At the RPBE + a Boltzmann size-effect model level, PdAl (P2₁3) (no grain boundaries, completely diffuse surface scattering, orientation average) (remark: not checked against measurements; its bulk resistivity comes from a calculation that missed its lab check; leaves out conduction by topological surface states) shows a line resistivity at 295 K (5 nm CD, aspect ratio 1) of 49.0 μΩ·cm, a line resistivity at 295 K (10 nm CD, aspect ratio 1) of 31.4 μΩ·cm, a line resistivity at 295 K (20 nm CD, aspect ratio 1) of 22.4 μΩ·cm and a line resistivity at 295 K (50 nm CD, aspect ratio 1) of 17.0 μΩ·cm.

At the PBEsol ΔSCF on r2SCAN+rVV10 geometries level, a Cl atom (bonded to Ir of the surface) of reacted TaCl5 (split into Cl4Ta (on Ir and O) and Cl (on Ir)) on Ir(111) surface with a 1/4 ML (2×2) oxygen overlayer in fcc hollow sites (adsorption density 0.98 nm⁻²) (remark: not checked against measurements; other products may be lower) shows a Cl 2p3/2 XPS chemical shift (work function of the adsorbate-free surface added) from the average of the chemically distinct Cl atoms bonded to Ta in gas-phase TaCl₅ of -3.26 eV.

According to rev-vdW-DF2, CHCHCHCC adsorbed on Al-terminated RuAl(100) has a shortest C–Al bond length between adsorbate and surface of 1.99 Å, a shortest C–Ru bond length between adsorbate and surface of 2.41 Å, a longest C–C bond in the adsorbed species of 1.45 Å and a longest C-H bond length in the adsorbate of 1.11 Å.

At the PBEsol level, layered hexagonal GaN co-doped with 25 cat% Ca and 25 cat% Ti, held flat (fully relaxed Ga₂₄Ca₁₂Ti₁₂N₄₈ supercell, one special quasi-random structure) (remark: not checked against measurements) shows an energy relative to the wurtzite phase of 168.2 meV per formula unit.

At the ωB97M-V/SMD//B3LYP-D4 level, the wet-chemical oxidation of SiGe by aqueous peracetic acid as modeled at the Ge-H bond of the Ge(SiH₃)₂F-H cluster (1 M etchant, +3 explicit H2O, multi-step oxidation) (remark: this method missed its lab check) shows a relative Gibbs energy of the pre-reactive complex (25 °C, separated reactants as zero) of 18.5 kJ/mol, a Gibbs free energy of the intermediate (adduct) relative to the separated reactants at 25 °C of 18.6 kJ/mol and a relative free energy of the product complex (PC) at 25 °C, with the sum of the isolated reactants set to zero of -370.4 kJ/mol.

According to r2SCAN+rVV10, the reaction [C5H7O2]* + Mo(NtBu)2(NMe2)2 → NMe2* + [C5H7O2]Mo(NtBu)2(NMe2)* (Mo(NtBu)2(NMe2)2 = bis(tert-butylimido)bis(dimethylamido)molybdenum) at a full inhibitor layer of acetylacetone (enol) (bound by Hacac + OH* → C5H7O2* + H2O; 3.6 per nm²), less one molecule per cell, on amorphous Al₂O₃ surface bearing 7.2 OH groups per nm² (cell footprint 1.11 nm²) (remark: not checked against measurements; a lower path may exist; crowded by its periodic images; one patch of a glass that a learned potential made; the slab has a lower form) has an activation barrier from the adsorbed state of 2.73 eV.

According to rev-vdW-DF2//r2SCAN+rVV10, the reaction Hf(NMe2)4 → HfC8H24N4(H)* (in which the surface's O-H bond parts, with what it took from the surface in brackets; Hf(NMe2)4 = tetrakis(dimethylamido)hafnium) at a full inhibitor layer of hexanethiol (bound by HexSH + OH* → C6H13S* + H2O; 4.2 per nm²) on amorphous HfO₂ surface bearing 6.7 OH groups per nm² (cell footprint 1.19 nm²) (remark: not checked against measurements; one patch of a glass that a learned potential made) has a saddle-point energy relative to the isolated reactants of 1.44 eV, an activation barrier from the adsorbed state of 2.07 eV and a change in transition-state energy on inhibition, inhibited minus uninhibited, most favourable site on each surface of 3.31 eV.

At the ωB97X-D3(BJ) level, gaseous Al(O2CH)2⁻ (singlet, rearranged, anion of: bis(formato)aluminium) shows a closest Al-O distance of 1.843 Å.

At the DD-PBE0 on r2SCAN geometries level, an extra Mg atom in hydrogenated amorphous silicon carbide (SiC:H) with 42% H (mean over cells' lowest sites) (remark: not checked against measurements; the glass is a bond-switching model) shows an ε(0/2+) − E_v of 1.32 eV.

According to r²SCAN, Ti₃AuH₃ (Pm3̄n) (r2SCAN-optimized geometry) has a ρ₀λ product (constant mean free path approximation) of 17.1 ×10⁻¹⁶ Ω m².

At the binary-encounter-Bethe (BEB) theory on Hartree-Fock orbitals with an ωB97M-V threshold level, gaseous BCl3(NMe3) (name: trichloro(trimethylamine)boron) (remark: not checked against measurements) shows a rate coefficient for ionization by electron impact (Maxwell–Boltzmann distribution, k_BT_e = 2 eV) of 3.5e-16 m³/s, a rate coefficient for ionization by electron impact (Maxwell–Boltzmann distribution, k_BT_e = 3 eV) of 3.3e-15 m³/s, a rate coefficient for ionization by electron impact (Maxwell–Boltzmann distribution, k_BT_e = 5 eV) of 2.4e-14 m³/s and a rate coefficient for ionization by electron impact (Maxwell–Boltzmann distribution, k_BT_e = 10 eV) of 1.4e-13 m³/s.

At the r2SCAN on r2SCAN+rVV10 geometries level, a surface Ni atom (bonded to 6 Al and 4 Ni, and to Si of the adsorbate; 0.1 Å below the adsorbate-free surface's top heavy atom) beside reacted Si2Cl6 (split into Cl5Si2 (on Ni) and Cl (on Al and Ni)) on bare NiAl(110) surface (adsorption density 1.08 nm⁻²) (remark: other products may be lower) shows a ground-state Bader charge of Ni of -1.89 e and a Bader charge of Ni with the core hole (hole charge included) of -1.09 e.

At the LDA level, polar o-Hf₀.₅Zr₀.₅O₂ with 6.25% of the cations replaced by Gd and 1.56% of the O sites left vacant as compensation ((001) film, -3% biaxial strain, Hf₁₅Zr₁₅Gd₂O₆₃ SQS cell, single domain, axis 1 = long axis, axis 3 ∥ P (fluorite reference)) (remark: not checked against measurements) shows a stiffness coefficient C11 of 460 GPa, a stiffness coefficient C22 of 381 GPa, a stiffness coefficient C33 of 425 GPa, a stiffness coefficient C23 of 157 GPa, a stiffness coefficient C13 of 164 GPa and a stiffness coefficient C12 of 225 GPa.

At the PBEsol on rescaled r2SCAN geometries level, a freestanding nanowire (growth direction [111], diameter 0.47 nm) of Au (Fm3̄m) (periodic cell of 7 atoms, current parallel to the wire, at 300 K) (remark: not checked against measurements) shows a ballistic conductance for a Fermi level shift of -0.2 eV of 1.78 G₀, a ballistic conductance for a Fermi level shift of -0.1 eV of 1.99 G₀, a ballistic conductance for a Fermi level shift of +0.1 eV of 0.982 G₀ and a ballistic conductance for a Fermi level shift of +0.2 eV of 0.217 G₀.

According to r2SCAN+rVV10, the reaction BuSH → SBu* + H* (by S-H scission, opening one of the surface's Si-O bonds; BuSH = butanethiol) on dehydrated surface of amorphous SiO₂ bearing strained, exposed Si centers and 1.4 free OH groups per square nanometer (cell footprint 1.45 nm²) (remark: one patch of a glass that a learned potential made; the slab has a lower form) has a newly formed H-O bond length in the product of 0.97 Å and a newly formed S-Si bond length in the product of 2.11 Å.

According to ωB97X-D3(BJ), gaseous SiF2Cl⁺ (singlet, cation of: chlorodifluorosilyl radical) has a distance from central Si to ligand F of 1.531 Å, a Si-Cl internuclear distance of 1.920 Å, a bond angle ∠(Cl–Si–F) of 122 degrees and a F–Si–F interatomic angle of 116 degrees.

At the r2SCAN+rVV10 level, the reaction Hf-O + H2O → Hf-OH + H-O of one molecule with one Hf-O bond in non-crystalline HfAl₂O₅ (at one 2.07 Å bond chosen for a low-lying TS, where the attacked Hf has 7 O neighbors and the leaving O has 2 Al and 1 Hf, at 103° and 104° to the bond) (remark: this method missed its lab check on reaction energies; a learned potential made the glass; other bonds change too; the search is unsure in glasses with a metal; the attacked bond doesn't fully break; includes a lasting rearrangement of the glass) shows a Gibbs free energy of reaction at 25 °C with each gas at 1 bar of -0.26 eV, a Gibbs free energy of reaction at 400 °C with each gas at 1 bar of 0.36 eV and a Gibbs free energy of reaction at 900 °C with each gas at 1 bar of 1.14 eV.

According to r2SCAN + defect scattering theory, Pb on Al's site in Al (Fm-3m) has a residual resistivity per atomic percent in the dilute limit of 1.03 μΩ cm per at.%.

At the r2SCAN with half a core hole level, an O atom (neighbours In at 2.08 Å (which has 5 O), In at 2.16 Å (6 O), In at 2.19 Å (5 O), In at 2.33 Å (6 O); 2.54 Å from the defect) at an O vacancy (charge 0; the missing O was bonded to 3 In and 1 Zn; nearest metals Zn at 1.6 Å, In at 2.0 Å, In at 2.2 Å, In at 2.4 Å and In at 3.6 Å) in amorphous In-Ga-Zn oxide (In:Ga:Zn = 5:1:3) (1 eV broadening, energy scale calibrated to ZnO's measured peak) (remark: such values missed their lab check; a learned potential made the glass; it may ionize in a larger cell) shows an onset energy of the oxygen K-edge NEXAFS spectrum at the 0.25 Mb level of 531.00 eV, an E_centroid (O K-edge XAS, 528–548 eV) of 538.42 eV, an O K-edge XAS peak position (1st of 3 peaks) of 532.4 eV, an absorption peak position E_peak at the O K edge (peak 2 of 3) of 538.1 eV and an O K-edge absorption peak energy (3rd of 3 peaks) of 541.7 eV.

At the ωB97M-V//ωB97X-D3(BJ) level, gaseous InCl(OH2) (name: aquachloroindium) shows an In 5p contribution to the orbital occupied by the extra electron in the fragmented anion of 92 % and an rms radius of the added electron's orbital after fragmentation of the anion of 2.6 Å.

According to r2SCAN-D4//ωB97X-D3(BJ), gas-phase ReOF₃ fragmenting into ReF₃ and atomic oxygen (remark: not checked against measurements) has a 0 K bond dissociation energy of 6.53 eV.

According to ωB97M-V//ωB97X-D3(BJ), gas-phase elimination of an atomic hydrogen anion from RuHF₃⁻ to leave RuF₃ (remark: not checked against measurements) has a 0 K dissociation energy of 4.70 eV.

At the r²SCAN level, an O atom (bonded to 3 In and 1 Ga; 3.89 Å from the defect) at an O vacancy holding one H (charge +1; as H on metal; the missing O was bonded to 1 In and 3 Ga; nearest metals Ga at 1.6 Å, Ga at 2.3 Å, In at 2.4 Å, Ga at 2.5 Å and Ga at 3.1 Å) in amorphous In-Ga-Zn oxide (In:Ga:Zn = 1:3:2) (remark: such values missed their lab check; a learned potential made the glass) shows a C_Q(¹⁷O) of -2.61 MHz and a quadrupolar asymmetry parameter η_Q of 0.82.

At the r2SCAN-D4//ωB97X-D3(BJ) level, the gas-phase dissociation S(NH2)2 → H2NS + NH2 (remark: not checked against measurements) shows a 0 K bond dissociation energy of 2.33 eV.

According to scalar-relativistic PBE0, an isolated pair of neutral Cu and Tc atoms (lowest electronic state found, spin-unrestricted) (remark: unlike r2SCAN's) has a net number of unpaired spins at a separation of 2.2 Å of 4.

At the B2GP-PLYP-D3(BJ)//ωB97X-D3(BJ) level, gas-phase MoF₃Cl₂ fragmenting into MoF₃Cl and atomic chlorine (remark: not checked against measurements) shows a 0 K bond dissociation energy of 2.50 eV.

At the r2SCAN-D4//ωB97X-D3(BJ) level, the unimolecular gas-phase decomposition of B(OH)₂ to B(OH) + OH (remark: not checked against measurements) shows a 0 K bond dissociation energy of 4.48 eV.

At the scalar-relativistic r2SCAN level, an isolated He⁰–Cu⁰ atom pair (lowest electronic state found, classical scattering, repulsive part of the potential, vs. center-of-mass energy) (remark: not checked against measurements) shows a diffusion cross-section Q⁽¹⁾ at E = 100 eV of 1.15 Å², a diffusion cross-section Q⁽¹⁾ at E = 300 eV of 0.558 Å², a diffusion cross-section Q⁽¹⁾ at E = 1000 eV of 0.225 Å² and a diffusion cross-section Q⁽¹⁾ at E = 3000 eV of 0.0811 Å².

According to PBE0-D3(BJ)/SMD//B3LYP-D4, the H₃PO₄-aided breaking of the Si-Si bond by H2O under aqueous conditions in silicon modeled as the cluster Si(SiH₃)₂(OH)-SiH₃ (with 3 extra water molecules treated explicitly, 1 mol L⁻¹ etchant, direct pathway involving no adduct) (remark: this method missed its lab check; the change with temperature is unreliable) has a common logarithm of the transition-state theory (TST) rate per bond per second in 1 molar etchant at 80 °C of -6.6 and a common logarithm of the transition-state theory (TST) rate per bond per second in 1 molar etchant at 160 °C of -5.0.

According to r2SCAN-D4/SMD//B3LYP-D4, the reaction of [Si(O)(OH)₂(OSiH₃)]⁻ with H₂O in water to give [Si(O)(OH)₃]⁻ and SiH₃(OH) (1 molar in pure water, molecules treated as undissociated, explicit solvent omitted) (remark: checked against only a few measurements) has a ΔG_rxn at 25 °C of 7.2 kJ/mol.

At the PBE0-D3(BJ)//ωB97X-D3(BJ) level, the capture of a free electron by vapor-phase Os(OH)₄ with dissociation to Os(OH)₃⁻ + OH (remark: not checked against measurements; a ground state's spin is unsure) shows a thermochemical threshold E_th(0 K) of 1.98 eV.

At the r2SCAN + T-matrix and Boltzmann transport level, interstitial Cl in wurtzite AlN (P63mc) (charge +1, no free-carrier scattering, 1e20 defects/cm³) (remark: this method missed its lab check on dopants that give free carriers; the defect's scattering is probably a little low) shows a ⟨τ_ph-def⁻¹⟩ at 2 THz (IFC perturbation only) of 0.82 ns⁻¹, a ⟨τ_ph-def⁻¹⟩ at 3 THz (IFC perturbation only) of 5.7 ns⁻¹, a ⟨τ_ph-def⁻¹⟩ at 4 THz (IFC perturbation only) of 26 ns⁻¹, a ⟨τ_ph-def⁻¹⟩ at 6 THz (IFC perturbation only) of 100 ns⁻¹, a ⟨τ_ph-def⁻¹⟩ at 8 THz (IFC perturbation only) of 130 ns⁻¹ and a ⟨τ_ph-def⁻¹⟩ at 12 THz (IFC perturbation only) of 160 ns⁻¹.